Calculated properties

H interstitial (H_i) near the interface, o-HfO2(100) on a-SiO2, depth of 0.8 Å in amorphous SiO2 from interface 2, 1 O neighbor(s) in charge state +1, 2 Hf neighbor(s) in charge state -1 / HISS (remark: one site in one model; a metastable level in HSE06; the H stays a proton, with its electrons on the stack's own atoms; its depth differs with its charge; the same calculation in HSE06 missed its lab check) / Et − EV (0/-1, o-HfO2) 3.86 eV